DFT results

hydroxylated α-Al<sub>2</sub>O<sub>3</sub>(0001), with 15.3 bridging OH per nm², reaction O-H* + Nb(OEt)5 → O-Nb(OEt)4* + EtOH (first ligand exchange), slab area 1.37 nm² per cell
functional: r2SCAN+rVV10
zero-point correction to the activation barrier (from the adsorbed state): -0.13 eV
zero-point correction to the transition-state energy (relative to the separated reactants): -0.15 eV
zero-point correction to the adsorption energy before reaction: -0.01 eV
zero-point correction to the reaction energy (from the separated reactants to the separated products): -0.03 eV

OH-covered amorphous HfO<sub>2</sub> (6.7 nm⁻²) whose OH was then replaced by Br at 6.7 nm⁻², recoil ejection of HfBr3 from the surface, single trajectory, E<sub>recoil</sub> = 10.58 eV, HfBr<sub>3</sub> with its bridging ligands kicked collectively along the outward normal, 2 Hf–O + 1 Br–Hf bonds to the surface, Hf depth 2.07 Å below the top atom, cell area 1.19 nm², 0 K, leaving fragment = kicked atoms + ligands still attached − any lost
functional: r2SCAN molecular dynamics
remark: a learned potential made the glass
magnetic moment within the departing fragment's atomic spheres (at 236.04 fs): 0.00 μB
magnetic moment within the departing fragment's atomic spheres (at 281.03 fs): 0.00 μB

Ge dangling-bond site (backing atoms Ge, Ge, O) with incorporated chlorine in the vicinity of the interface of Al<sub>2</sub>O<sub>3</sub> with (001)-oriented Ge, interface 2 (lower Ge(001) face in contact with Al<sub>2</sub>O<sub>3</sub>), 0.2 Å into the Ge
functional: HSE06
remark: one site in one model; a metastable level; a lower structure may be missing; this method missed its lab check
transition level above valence band of Ge (-1/-2): 0.64 eV

a-In-Ga-O (cation ratio In:Ga = 1:2), O atom (bonded to 1 In and 2 Ga; 3.63 Å from the defect) at interstitial H (charge +1; as a hydroxyl; nearest metals Ga at 2.3 Å, Ga at 2.4 Å, In at 2.5 Å, Ga at 3.0 Å and In at 3.0 Å)
functional: LAK on r2SCAN geometries
remark: such values missed their lab check; a learned potential made the glass
quadrupole coupling C_Q of ¹⁷O: 4.41 MHz

amorphous Al2O3 on amorphous SiO2, O atom (bonded to 2 Si at 1.61 to 1.63 Å with an angle of 151°; 3.6 Å from the defect's centre; 5.4 Å into the amorphous SiO2 from the interface) at interstitial H (charge +1; 3.3 Å into the amorphous SiO2 from the interface) in a stack
functional: HSE06 ΔSCF
remark: atoms' shifts narrowly missed their lab check; one small model of the interface
core-level O 1s binding-energy shift (relative to the same atom without the defect): 0.79 eV

C-type dysprosium(III) oxide, Ag<sub>i</sub> defect
functional: DD-RSH-CAM
remark: a lower state may be missing; the guest may have taken a host atom's site; the carriers may be the host's own; a further charge may be stable; this method missed its lab check
lowest stable charge: -1 e

the reaction SiH3SiH2* → SiH3* + SiH2* on Ni-terminated δ-Ni2Si(100) (axes b < a < c) precovered with 13.4 Si per nm², 1.05 nm² cell
functional: rev-vdW-DF2
remark: this method missed its lab check on clean surfaces' barriers; the surface itself rearranges; the clean surface was searched harder than the layer; the clean surface's value is doubtful
energy of the transition state less that on the clean surface, both relative to the gas: 2.75 eV

α-cristobalite SiO<sub>2</sub>(101) with 4.9 OCH<sub>3</sub> per nm², recoil ejection of SiO(CH3) from the surface, outward momentum normal to the surface imparted to the entire SiO(CH<sub>3</sub>) moiety, attached via 3 Si–O bonds with its Si lying 3.33 Å beneath the topmost atom, 1.63 nm² simulation cell, 0 K
functional: RPBE on r2SCAN geometries
remark: not checked against measurements
frozen-atom removal energy (to take neutral SiO(CH3) far away with every atom frozen): 14.38 eV